Calculated properties

the Mg-Au-Cu-Ga compound MgAuCuGa (F4̄3m) was studied in HSE, where its calculated Eg equals 0.00 eV.
B₂AsP (Cm) was studied in HSE, where its calculated Eg equals 1.75 eV.